the second intermediate in the aqueous cleavage of the Nb-N bond of NbO(OH)2-NHNbO(OH)2 (a cluster model of the oxidised surface of a nitride of Nb) by HF2⁻ (3 further explicit waters, etchant at 1 mol/L, a path on which the metal first binds the new group; at this point: with the bond whole and a new group other than water on the metal) was studied in ωB97M-V/SMD//B3LYP-D4, where its Nb-N Wiberg bond order (bond to the leaving group) equals 0.44, its intrinsic atomic orbital charge on the central Nb equals 1.85 e and its intrinsic atomic orbital charge on the leaving N equals -0.97 e.
Within ωB97M-V/SMD//B3LYP-D4, the intermediate in the aqueous cleavage of the Nb-N bond of NbO(OH)2-NHNbO(OH)2 (a cluster model of the oxidised surface of a nitride of Nb) by HF with H3O⁺ (3 further explicit waters, etchant at 1 mol/L, its parts already together, a path on which the metal first binds the new group; at this point: with the bond whole and a new group other than water on the metal) is found to have a Nb-N Wiberg bond order (bond to the leaving group) of 0.50, an intrinsic atomic orbital charge on the central Nb of 1.85 e, an intrinsic atomic orbital charge on the leaving N of -0.94 e and a Nb-F Wiberg bond order (new bond) of 0.67.
the first transition state in the aqueous cleavage of the Nb-N bond of NbO(OH)2-NHNbO(OH)2 (a cluster model of the oxidised surface of a nitride of Nb) by HF (3 further explicit waters, etchant at 1 mol/L, a path on which the metal first binds the new group; at this point: Nb-F forms and H transfer) was studied in ωB97M-V/SMD//B3LYP-D4 (remark: the vibrations don't confirm a saddle), where its Nb-N Wiberg bond order (bond to the leaving group) equals 0.46, its intrinsic atomic orbital charge on the central Nb equals 1.84 e, its intrinsic atomic orbital charge on the leaving N equals -0.96 e and its Nb-F Wiberg bond order (forming bond) equals 0.04.
Within ωB97M-V/SMD//B3LYP-D4, the second intermediate in the aqueous cleavage of the Nb-N bond of NbO(OH)2-NHNbO(OH)2 (a cluster model of the oxidised surface of a nitride of Nb) by H3PO4 (3 further explicit waters, etchant at 1 mol/L, a path on which the metal first binds the new group; at this point: with the bond whole and a new group other than water on the metal) is found to have a Nb-N Wiberg bond order (bond to the leaving group) of 0.46, an intrinsic atomic orbital charge on the central Nb of 1.84 e and an intrinsic atomic orbital charge on the leaving N of -0.95 e.